First-principles data

- RbPbF3 (rubidium lead trifluoride) [Pnma, #62]: HSE calculated band gap 5.61 eV